First-principles data

Al3Ni2 [Immm], +2% biaxial strain in the (100) plane by DFT (r2SCAN) → lattice parameter a 2.753 Å, lattice parameter b 3.705 Å, cell parameter along the c axis 13.04 Å, theoretical density 4.953 g/cm³, mean nearest-neighbor separation 2.453 Å, minimum distance from Al to its nearest neighbors 2.444 Å; vs expt.: unstrained Al3Ni2 (P-3m1): density 4.9 g/cm³
TaWRu4Ir2 [C2/m] by DFT (r2SCAN) → lattice parameter a 9.463 Å, lattice parameter b 5.452 Å, cell parameter along the c axis 5.461 Å, theoretical density 16.64 g/cm³, mean nearest-neighbor separation 2.726 Å, interaxial angle β in the conventional cell 125.2 °
YCd2 [P6/mmm] by DFT-PBEsol → lattice parameter a 4.848 Å, cell parameter along the c axis 3.448 Å, theoretical density 7.423 g/cm³, mean nearest-neighbor separation 2.962 Å
1T-NbSe2, -0.75% uniaxial strain along [1-100] by rVV10 → lattice parameter a 3.506 Å, cell parameter along the c axis 6.340 Å, theoretical density 6.143 g/cm³, mean nearest-neighbor separation 2.637 Å, minimum distance from Se to its nearest neighbors 2.637 Å, largest Se–ligand distance in the first coordination shell 2.640 Å; vs expt.: unstrained NbSe2 (CdI2 type, P-3m1): a = 3.53, c = 6.29 Å (listed with 1050 C); unstrained NbSe2 (P63/mmc): density 6.3 g/cm³